## monoclinic HfO2, fluorine-indium pair (F(O)–In(Hf)), charge 0, on the O site with 3 Hf at 2.04 to 2.14 Å, atom: F with 2 Hf at 2.13 to 2.15 Å, 1 In at 2.37 Å and 4 O at 2.56 to 2.70 Å, part of the defect
r2SCAN results
F Bader charge q (ground state): -0.79 e

## hydroxylated α-Al2O3(0001), with 15.3 bridging OH per nm², F atom (bonded to Ge; accepting an H bond from O; one of 4 alike) of intact adsorbed GeF4, coverage 0.73 per nm²
r2SCAN on r2SCAN+rVV10 geometries results
ground-state QTAIM charge of F: -0.71 e
net Bader charge of the core-ionized fluorine atom, core-hole charge included: 0.03 e
core-hole-induced increase in the adsorbate's Bader electron count (overestimates CT): 0.16
initial-state F 1s CLS range over like atoms (max − min): 0.26 eV

## Si(100)(2×1) with 0.5 ML OH and 0.5 ML H paired on each dimer, with OH confined to one side of the row, F atom (bonded to Si of the surface) of reacted hexafluorobutadiene (split into C4F5 (on Si) and F (on Si)), coverage 0.85 per nm²
r2SCAN on r2SCAN+rVV10 geometries results
remark: other products may be lower
ground-state QTAIM charge of F: -0.87 e
net Bader charge of the core-ionized fluorine atom, core-hole charge included: -0.07 e
core-hole-induced increase in the adsorbate's Bader electron count (overestimates CT): 0.17

## low quartz (SiO2), fluorine-vacancy pair (F(O)–V(Si)), charge -3, atom: F with 1 Si at 1.58 Å, part of the defect
r2SCAN results
F Bader charge q (ground state): -0.84 e

## clean RuAl(110), F atom (bonded to Mo) of intact adsorbed MoF6, coverage 1.00 per nm²
r2SCAN on r2SCAN+rVV10 geometries results
remark: partly dissociated, with a bond stretched by over 18%; at best metastable, as a reacted form is lower
ground-state QTAIM charge of F: -0.57 e
net Bader charge of the core-ionized fluorine atom, core-hole charge included: 0.02 e
core-hole-induced increase in the adsorbate's Bader electron count (overestimates CT): 0.82

## bare Ru(0001), F atom (bonded to 3 Ru of the surface; one of 2 alike) of reacted XeF2 (split into Xe (on Ru) and 2 × F (on Ru)), coverage 0.99 per nm²
r2SCAN on r2SCAN+rVV10 geometries results
remark: other products may be lower
ground-state QTAIM charge of F: -0.68 e
net Bader charge of the core-ionized fluorine atom, core-hole charge included: -0.06 e
core-hole-induced increase in the adsorbate's Bader electron count (overestimates CT): 0.41
initial-state F 1s CLS range over like atoms (max − min): 0.09 eV

## bare TiN(100), F atom (bonded to C; one of 6 alike) of intact adsorbed hexafluoroacetylacetone (enol), coverage 0.86 per nm²
r2SCAN on r2SCAN+rVV10 geometries results
remark: at best metastable, as a reacted form is lower
ground-state QTAIM charge of F: -0.68 e
net Bader charge of the core-ionized fluorine atom, core-hole charge included: 0.02 e
core-hole-induced increase in the adsorbate's Bader electron count (overestimates CT): 0.36
initial-state F 1s CLS range over like atoms (max − min): 0.51 eV

## amorphous Si3N4 with NH2 and NH surface densities of 4.3 and 4.3 nm⁻², respectively, F atom (in C4F5; bonded to C; F-C 1.37 Å; one of 3 alike) of reacted hexafluorobutadiene (split into C4F5 (on N) and F (on Si)), coverage 0.86 per nm²
r2SCAN on r2SCAN+rVV10 geometries results
remark: one small patch, and a learned potential made the glass; the surface is metastable, as it has a lower form; other products may be lower
ground-state QTAIM charge of F: -0.65 e
initial-state F 1s CLS range over like atoms (max − min): 0.76 eV

## hydroxylated wz-ZnO(0001) (5.6 μ-OH nm⁻²), F atom (in F5W; bonded to W; one of 4 alike) of the adsorbed product of the step O-H* + WF6 → O-WF5* + HF, coverage 0.92 per nm²
r2SCAN on r2SCAN+rVV10 geometries results
remark: the slab has an unscreened polarization field; the product may have lower forms; less sure, as electrons probably drifted into a level that the hole pulls down
net Bader charge of the core-ionized fluorine atom, core-hole charge included: 0.04 e
core-hole-induced increase in the adsorbate's Bader electron count (overestimates CT): 0.32

## wurtzite GaN (space group P63mc), interstitial F, charge -1, atom: F with 6 Ga at 1.98 to 2.56 Å and 6 N at 2.31 to 2.43 Å, part of the defect
r2SCAN results
F Bader charge q (ground state): -0.84 e

## clean C54-TiSi2(001) slab, F atom (bonded to Si, and to Ti of the surface; one of 2 alike) of intact adsorbed SiF4, coverage 0.64 per nm²
r2SCAN on r2SCAN+rVV10 geometries results
remark: the thin slab distorts; the surface is metastable, as it has a lower form; a bond of the surface opens
ground-state QTAIM charge of F: -0.83 e
net Bader charge of the core-ionized fluorine atom, core-hole charge included: -0.08 e
core-hole-induced increase in the adsorbate's Bader electron count (overestimates CT): 0.61